{"compound": "MgVAs2", "space_group": "P63/mmc", "method": "PBE", "lattice parameter a [Å]": 3.531, "cell parameter along the c axis [Å]": 13.51, "density ρ [g/cm^3]": 5.123, "average nearest-neighbor distance [Å]": 2.597, "avg. distance from As to its 7 NNs [Å]": 2.707}
{"compound": "CoNiAgCuSn4", "space_group": "P2/m", "system": "1 + 1 superlattice", "method": "PET-OMat-S (machine-learned potential)", "cell volume per atom [A^3/atom]": 19.3}
{"compound": "Fe-Pt-Ni compound FePtNi2", "space_group": "P2/m, monoclinic", "method": "PBEsol", "magnetization M [μ_B/atom]": 1.14}
{"compound": "Si4C2SnGe", "space_group": "Pm", "system": "2 + 2 superlattice", "method": "PET-OMat-S (machine-learned potential)", "cell volume per atom [A^3/atom]": 17.0}
{"compound": "Pd2GeSi", "space_group": "Pmn21", "method": "PBE", "cell volume per atom [A^3/atom]": 15.8}
{"compound": "InSbTe3", "system": "ultrathin sheet, two layers, turned 180°, Te over a deeper Te", "method": "PBEsol+D3(BJ)", "remark": "doubtful", "electron work function [eV]": 4.64}
{"compound": "TaNb5N6 (tantalum niobium nitride)", "space_group": "P-62m, hexagonal", "method": "SevenNet-0 (machine-learned potential)", "E_form [eV atom⁻¹]": -1.02}
{"compound": "MnBi2Te4 (manganese bismuth telluride)", "system": "ultrathin sheet", "method": "rSCAN", "magnetization M [μ_B/atom]": 0.71}